Computed values

* Ga2AsCl (Pmn21), -2% biaxial strain in the (001) plane: DFT (PBEsol) min. optical phonon freq. at Γ (imag. as negative) 37.07 1/cm
* tetragonal NaMgAs (P4/nmm), -1% uniaxial strain along [100]: r2SCAN meta-GGA min. optical phonon freq. at Γ (imag. as negative) 82.93 1/cm, ε<sub>∞</sub> (isotropic average) 6.654, directionally averaged long-wavelength refractive index 2.579
* monoclinic ordered Sn<sub>1.5</sub>Si<sub>1.5</sub>N<sub>4</sub> (C2): SevenNet-0 (machine-learned potential) min. optical phonon freq. at Γ (imag. as negative) 91.34 1/cm
* hexagonal NbCu (P6<sub>3</sub>/mmc): DFT (PBE) min. optical phonon freq. at Γ (imag. as negative) 132.8 1/cm
* hexagonal TaN (P6<sub>3</sub>mc): PET-MAD-S 1.6 (machine-learned potential) min. optical phonon freq. at Γ (imag. as negative) 112.0 1/cm
* tetragonal ordered Ga<sub>0.75</sub>Al<sub>0.25</sub>As (P-4m2): GFN1-xTB (tight binding) min. optical phonon freq. at Γ (imag. as negative) 54.46 1/cm
* orthorhombic TiW (Cmmm), +2% biaxial strain in the (001) plane: DFT (PBEsol) min. optical phonon freq. at Γ (imag. as negative) 152.0 1/cm
* Na3BiO4 (Cmmm), -1.6% biaxial strain in the (001) plane: PET-OMat-S (machine-learned potential) min. optical phonon freq. at Γ (imag. as negative) 69.30 1/cm